Simulation summary

| formula | symmetry | case | theory | remark | highest phonon wavenumber at q = 0 (without LO–TO splitting) [cm⁻¹] |
|---|---|---|---|---|---|
| Al2AsIn2P3 | R3m | on the lattice of In2Ga2P3As | PET-OMat-S (machine-learned potential) | without LO-TO splitting | 421 |
| intermetallic HfRuIrAl | F-43m | +2% uniaxial strain along [111] | vdW-DF2 | without LO-TO splitting | 245 |
| SrCo2Ge2 | I4/mmm | - | DFT (PBEsol) | without LO-TO splitting | 299 |
| MgCd2S3 | P-3m1 | - | LDA+U | without LO-TO splitting | 321 |
| magnesium cadmium zinc telluride (MgCd2ZnTe4) | R3m | - | MACE-MPA-0 (machine-learned potential) | without LO-TO splitting | 252 |
| titanium molybdenum carbide (Ti2Mo2C3) | C2/m | - | DFT (PBEsol) | without LO-TO splitting | 733 |
| BeSTe2Zn2 | P63mc | - | PBEsol+D3(BJ) | without LO-TO splitting | 597 |
| SrCd2Bi2 | C2/m | on the lattice of SrZn2Bi2 | hybrid DFT (HSE06) | without LO-TO splitting | 136 |
| intermetallic Zr3CoNi2Ga3 | P-62m | - | PET-OMat-S (machine-learned potential) | without LO-TO splitting | 241 |
| intermetallic PdAg | Pmmn | - | DFT (r2SCAN) | without LO-TO splitting | 193 |
| cesium potassium indium chloride (CsK2InCl6) | R3 | +2% biaxial strain in the (0001) plane, other dimensions held | DFT (r2SCAN) | without LO-TO splitting | 260 |
| Al8P7As | P3m1 | - | PET-OMat-S (machine-learned potential) | without LO-TO splitting | 462 |